Simulation summary

| Formula | Space group | Case | Method | Remark | Result |
|---|---|---|---|---|---|
| SrGeN2O8 | C2/m | - | MACE-MPA-0 (machine-learned potential) | - | lowest ω_opt(Γ) (< 0 if imaginary) -313.1 cm⁻¹ |
| higher manganese silicide Mn4Si7 | - | +1.6% uniaxial strain along [001], other dimensions held | LAK | doubtful | hole eff. mass (directional harmonic avg.) 2.552 m_e |
| Mo3TiSe2Te6 | P3m1 | - | r2SCAN+rVV10 | doubtful: two programs disagree under rev-vdW-DF2 | c-axis length 27.68 angstrom |
| InNbO4 | P2/c | +1.6% uniaxial strain along [100], other dimensions held | HSE06 | - | calculated lowest direct bandgap 4.884 eV |